DFT results

Formula; Symmetry; System; Method; Remark; Ionization energy [eV]; lab value
brookite TiO2; Pbca; (010) surface, 13.9 Å film; r2SCAN; -; 8.13; TiO2 (phase not stated): ionisation energy 7.3 eV
rhombohedral ordered Ba0.5Ca0.5F2; R-3m; (11-20) face, 4.1-Å-thick slab; PW91; -; 6.92; -
monoclinic C3Ge2Si5; C2; (1 0 0) face, 15.3-Å-thick slab; r2SCAN; doubtful: the cells may differ in a second way, such as a distortion that only some of them made, so their differences needn't come from the stated change; 4.85; -
Sb6STe8; C2/m; sheet, 1 layer; PBE+D3(BJ); -; 4.90; -
ordered SnS1.5Se0.5; -; two-dimensional crystal; HSE03; -; 6.66; -
MoSTe; -; two-dimensional crystal; PBE; doubtful; 5.83; -
tetragonal ordered ZnSe0.2Te0.8; I-4; (1 0 0) face, 9.5-Å-thick slab; HSE06@PBE; -; 5.75; -
trigonal ordered Ga0.5Al0.5P; P3m1; (11-20) face, 5.8-Å-thick slab; revPBE+D3(BJ); -; 5.67; -